Formula; Symmetry; Case; Method; Remark; Result
gas-phase ion-pair formation e⁻ + RhCp(NMe3) → RhCp⁻ + NMe3⁺ + e⁻; -; -; ωB97M-V//ωB97X-D3(BJ); not checked against measurements; thermochemical threshold at 0 K 8.32 eV
clean Ru(0001); -; "reaction RuCp2 → C10H9Ru* + H* (by C-H scission; RuCp2 = bis(cyclopentadienyl)ruthenium) at a full inhibitor layer of butanal (bound by butanal → C4H7O* + ½ H2; 3.8 per nm²), less one molecule per cell,, A = 1.57 nm² per cell"; r2SCAN+rVV10; the inhibitors move aside, over an unknown barrier; "QTAIM charge of the reacting Ru atom at the transition state 0.07 e; QTAIM charge of the reacting C atom at the transition state -0.32 e; QTAIM charge of the reacting H atom at the transition state 0.00 e"
the reaction 3 Ir(CH2CHCH2)(CO)3(g) + 5 SiH3N(CH3)2(g) → Ir3Si5(s) + 3 CH3CHCH2(g) + 5 CH3NCH2(g) + 9 CO(g) + 17/2 H2(g); -; -; ωB97M-V with measured sublimation enthalpies and rev-vdW-DF2's formation energy of the solid; this method missed its lab check; reaction enthalpy ΔH at T = 298 K 3.07 eV
Mo(N(CH3)2)(NH3)* → Mo(NH3)* + N(CH3)2* on the Mo/N-terminated β-Mo2N(001) surface; -; -; optB88-vdW//rev-vdW-DF2; this method puts whole depositions too far uphill; ΔE of reaction with adsorbates at infinite separation 0.52 eV
O-vacancy defect near the interface between Al2O3 and Al0.25Ga0.75N(0001); -; depth 4.8 Å in a-Al2O3 from interface 1 with the Ga face (0001) of Al0.25Ga0.75N, site with 3 Al neighbours, EF = EV(Al0.25Ga0.75N), referenced to isolated O2 molecules; r2SCAN; "one site in one model; a nearby site is lower; a lower state of another sort isn't counted; not converged with the cell's size; a lower structure may be missing; not checked against measurements"; ΔHf (q = +2) 3.37 eV
gas-phase dissociation GeEtCl → GeEt + Cl; -; -; r2SCAN-D4//ωB97X-D3(BJ); not checked against measurements; bond dissociation energy at 0 K 4.20 eV
antipolar Pbca ZrO2 co-doped with 3.12% Ta on the cation sublattice and 1.56% N on the anion sublattice; -; unstressed, disorder represented by a single Zr31TaO63N quasirandom cell; HSE06 on r2SCAN+rVV10 geometries; not checked against measurements; theoretical energy band gap (counting any defect levels) 4.98 eV
single Pb atom on freestanding pristine monolayer 1H-WSe2; -; -; r2SCAN+rVV10; "not checked against measurements; assumes that the spin changes freely"; out-of-plane migration barrier through the layer from the landing site 6.45 eV
two-atom system of uncharged Cu and Bi in free space; -; lowest state found, classical two-body scattering using the repulsive portion of V(R), COM collision energy; scalar-relativistic LDA; not checked against measurements; "MTCS at 100 eV 4.70 Å²; MTCS at 300 eV 3.07 Å²; MTCS at 1000 eV 1.74 Å²; MTCS at 3000 eV 0.964 Å²"
reaction Ti(HN(CH3)2)(N(CH3)2)(NH)* → Ti(N(CH3)2)(NH)* + HN(CH3)2* on N/Ti-terminated TiN(100); -; -; optB88-vdW//rev-vdW-DF2; this method puts whole depositions too far uphill; ΔE of reaction with adsorbates at infinite separation 0.10 eV
defect-pyrochlore CdSnO3; -; stress-free; HSE06 on r2SCAN+rVV10 geometries; "not checked against measurements; the defect-pyrochlore cell's phonons weren't tested"; energy relative to perovskite 1139.1 meV per formula unit
clean W(110); -; "reaction Hf(MeCp)2Me(OMe) → Hf(MeCp)2(OMe)* + Me* (Hf(MeCp)2Me(OMe) = methoxo(methyl)bis(methylcyclopentadienyl)hafnium) at a full inhibitor layer of pyridine (bound by pyridine → C5H4N* + ½ H2; 4.7 per nm²), less one molecule per cell,, A = 1.48 nm² per cell"; rev-vdW-DF2//r2SCAN+rVV10; not checked against measurements; "TS energy relative to separated reactants 1.20 eV; activation barrier from the adsorbed state 2.07 eV; ΔE‡ shift of the TS level by the inhibitor (inhibited − uninhibited, best site on each) 3.74 eV"
gaseous Si(OH)(OMe)3; -; name: hydroxytrimethoxysilane; binary-encounter-Bethe (BEB) theory on Hartree-Fock orbitals with an ωB97M-V threshold; not checked against measurements; "total electron ionization cross section at 12 eV 0.248 Å²; total electron ionization cross section at 15 eV 1.23 Å²; total electron ionization cross section at 20 eV 4.12 Å²; total electron ionization cross section at 30 eV 9.55 Å²; total electron ionization cross section at 50 eV 14.8 Å²; total electron ionization cross section at 70 eV 16.4 Å²"
clean C54-TiSi2(001); -; "surface Si atom (bonded to 2 Si and 4 Ti, and to Si of the adsorbate; 0.1 Å below the adsorbate-free surface's top heavy atom) beside intact adsorbed SiF4, θ = 0.64 nm⁻²"; r2SCAN+rVV10; "the thin slab distorts; the surface is metastable, as it has a lower form; a bond of the surface opens"; "smallest bond length d(Si–Si) 2.41 angstrom; maximum Si–Si bond length 2.55 angstrom; length of the shortest silicon–titanium bond 2.57 angstrom; longest Si–Ti bond length 3.06 angstrom; length of the Si–Si bond to the adsorbate 2.37 angstrom"
MgO in the rock-salt structure with Ca occupying 2 of the 16 Mg sites in the cell; -; one quasi-random cell, stress-free, space group Fmmm, pseudocubic axes a ≤ b ≤ c; PBEsol; the same calculation in r2SCAN+rVV10 missed its lab check; "soft-mode wavenumber along a 308 1/cm; soft TO mode frequency for E ∥ b 308 1/cm; frequency of the c-polarised soft phonon 255 1/cm; relative contribution of the soft mode to the lattice dielectric constant along a 0.13; relative contribution of the soft mode to the lattice dielectric constant along b 0.13; soft-mode share of the c-axis lattice permittivity 0.13"
TaCl5 on clean monoclinic HfO2(-111); -; adsorbed as the whole molecule, 0.76 per square nanometre; r2SCAN+rVV10; not checked against measurements; ΔE_ads (negative means binding) -3.50 eV
wurtzite GaN co-doped with Mg (25% of cation sites) and Mo (8.33% of cation sites); -; cell and ions relaxed to zero stress, one Ga32Mg12Mo4N48 SQS cell, single ferroelectric domain; HSE06; not checked against measurements; "piezoelectric tensor component e33 0.93 C/m²; piezoelectric tensor component e31 -0.30 C/m²; piezoelectric tensor component e15 -0.21 C/m²; piezoelectric stress constant e31,f of a clamped thin film -0.60 C/m²"
formation of SiCl(CH3)3 and SiH3(OH) from Si(CH3)3(OSiH3) and HCl in aqueous solution; -; solutes in molecular (undissociated) form, 1 M in pure water, implicit solvation only; PBE0-D3(BJ)/SMD//B3LYP-D4; checked against only a few measurements; ΔG_rxn at 25 °C -11.5 kJ mol⁻¹
aqueous reaction Si(NH2)3-N(SiH3)2 + HF + H3O⁺ (Si–N cleavage, silicon nitride cluster model); -; reactants plus 3 explicit H2O, preformed etchant complex conc. 1 M, associative mechanism; DLPNO-CCSD(T)/CBS//B3LYP-D4 plus ωB97M-V/SMD solvation; this method missed its lab check; "complexation free energy at 25 °C (reactant complex minus separated reactants) -20.3 kJ mol⁻¹; first transition-state free energy referenced to the reactants at infinite separation (silicon–oxygen bond formation, 25 °C) -19.6 kJ mol⁻¹; G(first intermediate, adduct) − G(separated reactants) at 25 °C -36.2 kJ mol⁻¹; Gibbs free energy of the second intermediate (adduct) relative to the separated reactants at 25 °C -92.2 kJ mol⁻¹; G_rel of the 3rd intermediate (adduct, T = 25 °C, zero at isolated reactants) -84.6 kJ mol⁻¹; Gibbs energy of the Si–F bond-forming transition state TS4 referenced to infinitely separated reactants at 25 °C -57.8 kJ mol⁻¹"
adsorbed SiHCl3 on Rh(211); -; -; detailed balance with unit sticking on rev-vdW-DF2; "this method missed its lab check on binding energies; some starts fell apart, so it may be short-lived"; "base-10 logarithm of the desorption rate constant in s⁻¹ at 200 °C 6.7; base-10 logarithm of the desorption rate constant in s⁻¹ at 300 °C 8.3; base-10 logarithm of the desorption rate constant in s⁻¹ at 400 °C 9.4"
NaCl-type mercuric telluride; -; r2SCAN-relaxed structure; r2SCAN; "without dispersion, so weakly bound layers or chains may lie too far apart; the lattice has imaginary phonons at 295 K in one or more functionals"; product of bulk resistivity and electron mean free path, ρ₀λ, for constant mean free path 11.7 ×10⁻¹⁶ Ω m²
180° domain wall on (010) in ferroelectric orthorhombic Pca2_1 ZrO2 with W substituted for Zr at the wall; -; Pbca-like wall, tetragonal mode reversed, polar layers in registry, charge state +2, defect at (0, 0, 0) in the nonpolar parent cell, one defect per 54 Å² of wall; HSE06 on r2SCAN+rVV10 geometries; "not checked against measurements; uncorrected for its images' field, which can attract the wall"; "defect–wall interaction energy, with attraction counted as positive -0.012 eV; unsigned energy difference of the defect between the two domains 0.001 eV"
gold; Fm-3m; substitutional Ga atom (Ga_Au); r2SCAN + defect scattering theory; -; Δρ0/c in the dilute limit 2.11 μΩ cm per at.%
gas-phase reaction Sr(EtCp)2 → Sr(EtCp) + EtCp; -; -; PBE0-D3(BJ); -; "min. d(Sr-C) to the dissociating ligand, reactant structure 2.771 angstrom; r_max(Sr–C), leaving ligand, reactant 2.790 angstrom; sum of Wiberg-Mayer bond orders to the leaving ligand 0.33; total Bader charge of the departing ligand in the reactant complex -0.76 e; electronic bond dissociation energy without fragment relaxation 388 kJ mol⁻¹"
non-crystalline In–Ga–Zn oxide with [In]:[Ga]:[Zn] = 1:3:6; -; O atom (bonded to 1 Ga and 2 Zn at 1.80 to 1.88 Å), sample 3, generated by quenching, no defect introduced; LAK on r2SCAN geometries; "such values missed their lab check; a learned potential made the glass"; ¹⁷O NMR quadrupolar coupling parameter C_Q 4.61 MHz
zirconium disilicide; Cmcm; bound H–vacancy pair, with the vacancy on the Si site,, lowest-energy Si site, H coordinated by 2 Zr and 2 Si; r2SCAN+rVV10 on rescaled r2SCAN geometries; not checked against measurements; "vacancy trapping energy of interstitial hydrogen neglecting zero-point energy (positive when trapping is favorable) 0.98 eV; vacancy trap binding energy for the hydrogen interstitial (attraction positive, r2SCAN ZPVE included) 1.02 eV"
amorphous In-Zn oxide (In:Zn = 5:1); -; "In atom (bonded to 5 O and 1 H; to 6 O without the defect; 2.03 Å from the defect) at an O vacancy holding one H (charge +1; as H on metal; the missing O was bonded to 4 In; nearest metals In at 2.0 Å, In at 2.2 Å, In at 2.8 Å, In at 3.0 Å and In at 3.6 Å)"; r2SCAN; "not checked against measurements; a learned potential made the glass; without the cell's charged background, about 0.2 eV higher per unit of positive charge; with the core hole its sign may differ"; "initial-state In 1s core-level binding energy shift relative to the In average in the defect-free film 0.14 eV; In 1s BE shift (initial state only, same atom, defective minus pristine) 0.32 eV"
diamond cubic Si; Fd-3m; Ge on Si's site next to interstitial C, charge -1, spin 1/2, about Cs symmetry, nucleus: Si with 4 Si at 2.36 to 2.43 Å, 5.72 Å from the atom with the most spin; HSE06; the isotropic part lacks core polarization; "A_iso(²⁹Si) -71.9 MHz; axial spin-dipolar term b of the ²⁹Si A-tensor (A∥ = a_iso + 2b) -3.73 MHz"
gas-phase oxidative addition Ir(C2H4)(acac) + NH3 → IrH(C2H4)(acac)(NH2); -; acac: acetylacetonate; PBE0-D3(BJ)//ωB97X-D3(BJ); the same calculation in ωB97M-V missed its lab check on activation energies; enthalpy barrier at 298 K with respect to the free reactants on the singlet potential energy surface -64.3 kJ mol⁻¹
non-polar orthorhombic Hf0.5Zr0.5O2 (space group Pbcn) doped with 3.12 cat.% Mn and charge-balanced by oxygen vacancies on 1.56% of oxygen sites; -; unstressed, disorder represented by a single Zr16Hf15MnO63 quasirandom cell; r2SCAN+rVV10; -; "mean Bader charge on Mn atoms 1.50 e; mean Bader charge on Hf atoms 2.73 e; mean Bader charge on Zr atoms 2.70 e; mean Bader charge on O atoms -1.36 e"
amorphous SiO2 surface with 1.4 free OH/nm²; -; etch step (*O)3SiF + HF(g) + HF(g) → (*O)2SiF2 + *OH + HF(g) (HF breaking the Si-O back bond, with a second HF as the proton's relay), cleavage of the 1.65 Å bond of the Si initially coordinated by F at 1.58 Å and O at 1.63, 1.63 and 1.65 Å, cell area 1.45 nm²; HSE06-D3(BJ)//r2SCAN+rVV10 with a ωB97M-V cluster correction; "not checked against measurements; one patch of a glass that a learned potential made; one site of one small amorphous model; other bonds change too; the surface is metastable, as it has a lower form"; "reaction energy ΔEr (free reactants → free products) -2.03 eV; final-state energy relative to the separated reactants (products still adsorbed) -2.49 eV; desorption energy E_des of the volatile product 0.47 eV"
amorphous Al2O3 with OH (rearranged, 1.8 HCl adsorbed per nm²); -; removal of one surface atom as H2O(g), surface area of 1.11 nm² per cell; rev-vdW-DF2//r2SCAN+rVV10; "not checked against measurements; a rebuilt layer, which a real surface needn't reach; an upper bound; one patch of a glass that a learned potential made"; removal energy at the easiest site found, with any ligands taken from the surface 0.96 eV